First-principles data

[PET-OMat-S (machine-learned potential)] HfTi2N3 (Immm): cell volume per atom = 10.4 Å³ per atom
[rVV10] PSF3 (Pmn21), at 1 gigapascals: cell volume per atom = 16.9 Å³ per atom
[PET-MAD-S 1.6 (machine-learned potential)] ZnCd2SSe2 (P3m1): cell volume per atom = 20.6 Å³ per atom
[r2SCAN meta-GGA] GaAlB3N5 (R3m), at 10 GPa: cell volume per atom = 7.6 Å³ per atom
[optPBE-vdW] ScGe2SbS5 (Cm): cell volume per atom = 23.5 Å³ per atom
[r2SCAN meta-GGA] PbSr2Se3 (P-3m1): cell volume per atom = 30.6 Å³ per atom
[vdW-DF3-opt2] Nb2B (R-3m): cell volume per atom = 14.1 Å³ per atom
[DFT-LDA] Ga2IrRu (Fm-3m): cell volume per atom = 13.2 Å³ per atom
[DFT (PBEsol)] Ba2AsI (R-3m): cell volume per atom = 40.1 Å³ per atom
[MACE-MPA-0 (machine-learned potential)] Ru3Ti (P63/mmc): cell volume per atom = 14.2 Å³ per atom
[SevenNet-l3i5 (machine-learned potential)] GaNaGeO4 (I-4): cell volume per atom = 14.9 Å³ per atom
[DFT (PBEsol)] Al2Fe2La2C (C2/m): cell volume per atom = 18.1 Å³ per atom